Q: What does HSE06 give for a neutral Mg vacancy (site 1 of 5) in Mg13Co [C2/m] (28-atom cell, Mg-rich) (remark: doubtful: it includes the strain energy of another functional's geometry)?
A: The energy of formation is 0.62 eV.

Task: estimate the r2SCAN+SOC result for a neutral native Hf interstitial (Hf(i)) in Hf2Ta2C3 (hafnium tantalum carbide) [#160] (supercell size: 28 atoms, reference: pure elements) (remark: doubtful: it includes the strain energy of another functional's geometry).
Answer: energy of formation 8.62 eV

Q: What does r2SCAN+D3(BJ)-ATM give for a neutral As-site vacancy (V(As)) in ordered Ga0.75Al0.25As0.5Sb0.5 [#35] (supercell size: 32 atoms, reference: pure elements)?
A: The energy of formation is 3.61 eV.

Q: What does WC give for a neutral Ga-site vacancy (V(Ga)) (site 6 of 6) in Ga6PAs2Sb3 [#1] (supercell size: 24 atoms, reference: pure elements) (remark: doubtful: it includes the strain energy of another functional's geometry)?
A: The energy of formation is 2.19 eV.

Q: What does HSE06 give for a neutral Cl-site vacancy (V(Cl)) in Sr2CoO2Cl2 [#139] (supercell size: 35 atoms, reference: pure elements) (remark: doubtful: it includes the strain energy of another functional's geometry)?
A: The energy of formation is 4.83 eV.

Q: What does r2SCAN give for a neutral C-site vacancy (v(C)) (next to 2 Hf, 3 Ta and 1 V) in HfTa4VC4 (hafnium tantalum vanadium carbide) [#10] (supercell size: 30 atoms, reference: pure elements)?
A: The energy of formation is 2.37 eV.

Q: What does MS1 give for a neutral In vacancy (site 1 of 5) in In5GaPSb5 [Cm] (36-atom cell, from the pure elements) (remark: doubtful: it includes the strain energy of another functional's geometry)?
A: The energy of formation is 2.32 eV.

Q: What does r2SCAN give for a neutral Au-site vacancy (V(Au)) (site 4 of 5) in intermetallic Au12AgZn3 [#123] (supercell size: 32 atoms, reference: pure elements)?
A: The energy of formation is 0.46 eV.

Task: estimate the MACE-MPA-0 (machine-learned potential) result for neutral Al on the Cu site (Al(Cu)) in intermetallic Ba2PdCuAl6 [#166] (supercell size: 40 atoms, reference: pure elements).
Answer: energy of formation 0.02 eV

Q: What does r2SCAN+SOC give for a neutral Hf-site vacancy (V(Hf)) in HfZr2MoC4 (hafnium zirconium molybdenum carbide) [#160] (supercell size: 32 atoms, reference: pure elements)?
A: The energy of formation is 8.00 eV.

Q: What does PBEsol give for a neutral Sc vacancy in Sc2AgGa [Fm-3m] (32-atom cell, from the pure elements)?
A: The energy of formation is 2.28 eV.

Q: What does BEEF-vdW give for a neutral native O interstitial (O(i)) in ordered Mg0.125Cd0.5Zn0.375O [#156] (supercell size: 48 atoms, reference: pure elements) (remark: doubtful: it includes the strain energy of another functional's geometry)?
A: The energy of formation is 1.51 eV.

Q: What does MACE-MPA-0 (machine-learned potential) give for a neutral Sn-site vacancy (V(Sn)) in intermetallic Sc5Ga2Sn [#69] (supercell size: 32 atoms, reference: pure elements)?
A: The energy of formation is 3.50 eV.

Task: estimate the r2SCAN+rVV10 result for a neutral Te-site vacancy (V(Te)) (site 5 of 9) in ordered ZnS0.1Te0.9 [#1] (supercell size: 40 atoms, reference: pure elements).
Answer: energy of formation 3.28 eV

Task: estimate the r2SCAN+SOC result for a neutral Pb interstitial in Pb2Sn4Se5Te [P3m1] (36-atom cell, from the pure elements) (remark: doubtful: it includes the strain energy of another functional's geometry).
Answer: energy of formation 1.88 eV

Q: What does HSE06 give for a neutral Ca vacancy in Ca2Au3Ga4Al [P-4m2] (30-atom cell, from the pure elements) (remark: doubtful: it includes the strain energy of another functional's geometry)?
A: The energy of formation is 3.28 eV.

Q: What does r2SCAN give for neutral vanadium on the Rh site in intermetallic V2RhPt [#65] (supercell size: 32 atoms, reference: pure elements)?
A: The energy of formation is 1.24 eV.

Q: What does r2SCAN+SOC give for neutral Ag on the Pd site (Ag(Pd)) (next to 6 Ag, 4 Pd and 2 Sn) in intermetallic Pd6Ag5Sn [#10] (supercell size: 24 atoms, reference: pure elements) (remark: doubtful: it includes the strain energy of another functional's geometry)?
A: The energy of formation is 0.42 eV.

Task: estimate the BEEF-vdW result for a neutral O-site vacancy (V(O)) (3-fold site) in BaMnS2O8 [#150] (supercell size: 36 atoms, reference: pure elements) (remark: doubtful: it includes the strain energy of another functional's geometry).
Answer: energy of formation 2.34 eV

Task: estimate the optB88-vdW result for a neutral Zr-site vacancy (V(Zr)) in ZrNiInSe3 (zirconium nickel indium selenide) [#63] (supercell size: 36 atoms, reference: pure elements) (remark: doubtful: it includes the strain energy of another functional's geometry).
Answer: energy of formation 4.75 eV

Task: estimate the HSE06 result for a neutral Pt-site vacancy (V(Pt)) (site 1 of 3) in intermetallic Ba2Pt5Ga4 [#69] (supercell size: 33 atoms, reference: pure elements) (remark: doubtful: it includes the strain energy of another functional's geometry).
Answer: energy of formation 2.34 eV

Q: What does PBEsol give for neutral Al on the Y site (Al(Y)) in Y3AlO (yttrium aluminum oxide) [#221] (supercell size: 40 atoms, reference: pure elements) (remark: doubtful)?
A: The energy of formation is 1.79 eV.

Task: estimate the SOGGA11 result for a neutral Rb-on-K antisite in RbKCa2Sb2 [P4mm] (24-atom cell, from the pure elements).
Answer: energy of formation 0.03 eV

Q: What does r2SCAN give for a neutral Ge-site vacancy (V(Ge)) in La4Ge3 (lanthanum germanide) [#220] (Ge-rich case, periodic cell with 28 atoms)?
A: The energy of formation is 2.94 eV.

Task: estimate the HSE06 result for a neutral V-on-Zr antisite in HfZrV4 [F-43m] (24-atom cell, from the pure elements) (remark: doubtful: it includes the strain energy of another functional's geometry).
Answer: energy of formation -0.07 eV

Task: estimate the HSE06 result for a neutral Si vacancy (next to 3 Ge and 1 Si) in Sn4GeSi3 [R3m] (32-atom cell, from the pure elements) (remark: doubtful: it includes the strain energy of another functional's geometry).
Answer: energy of formation 2.05 eV

Task: estimate the r2SCAN result for neutral Sb on the Se site (Sb(Se)) in AgCu2SbSe4 [#121] (supercell size: 32 atoms, reference: pure elements).
Answer: energy of formation 0.91 eV

Task: estimate the PET-OMat-S (machine-learned potential) result for a neutral Ca-site vacancy (V(Ca)) in Ca2LaN2 (calcium lanthanum nitride) [#166] (supercell size: 35 atoms, reference: pure elements) (remark: doubtful: it includes the strain energy of another functional's geometry).
Answer: energy of formation 1.98 eV

Q: What does r2SCAN give for a neutral Sb-site vacancy (V(Sb)) in Sc2SbTe [#166] (supercell size: 28 atoms, reference: pure elements)?
A: The energy of formation is 3.64 eV.

Q: What does HSE06 give for a neutral native Ir interstitial (Ir(i)) in YIr6Ge3Si [#187] (supercell size: 33 atoms, reference: pure elements) (remark: doubtful: it includes the strain energy of another functional's geometry)?
A: The energy of formation is 4.00 eV.

Task: estimate the LDA result for a neutral Al-site vacancy (V(Al)) in Al2Se5 (aluminum selenide) [#12] (Se-rich case, periodic cell with 42 atoms) (remark: doubtful: it includes the strain energy of another functional's geometry).
Answer: energy of formation 2.40 eV

Q: What does r2SCAN+rVV10 give for a neutral Zr-site vacancy (V(Zr)) in ZrRhAs (zirconium rhodium arsenide) [#157] (supercell size: 27 atoms, reference: pure elements) (remark: doubtful: it includes the strain energy of another functional's geometry)?
A: The energy of formation is 2.84 eV.